Simulation summary

With rVV10, we obtain for Nb substituting for Zr (site 2 of 3) in Zr3S2Te4 (P3m1) (1 in 12) (remark: doubtful) a near-Fermi-level density of states (DOS, window half-width ≈ 0.4 eV) of 0.393 states/eV per atom.